First-principles data

When Ni4AgCuSn2 in R-3m (biaxially strained by +1.5% in the (10-10) plane) is calculated with DFT (PBE), the N(E) within ~0.2 eV of E_F is 0.578 states/eV per atom, the ΔE vs. the undeformed cell is 2.752 meV per atom and the half-trace of the in-plane stress tensor (compression negative) is 1.888 GPa.

We ran MACE-MPA-0 (machine-learned potential) on Zn3BiPAs2 in P-6m2 and found that its E_form is 0.1 eV/atom.

We ran DFT (PBE) on In4PAs2Sb in Cm and found that its E_form is -0.2 eV/atom.

When Au2Ga in I4/mmm is calculated with LAK, the N(E) within ~0.2 eV of E_F is 0.304 states/eV per atom and the mean Fermi velocity ⟨v_F⟩ is 11.04 10⁵ m/s.